According to DFT (LDA), lime (CaO) has an optical dielectric constant of 3.88. Measurements on it find an electronic permittivity of 3.28 (square of refractive index).
According to r2SCAN with independent particles and HSE06's gap, rock-salt NaCl in Fm-3m (on the r2SCAN structure) has an optical dielectric constant of 2.51. As measured, NaCl (Fm-3m) has an electronic permittivity of 2.33 (rocksalt, long-wavelength electronic).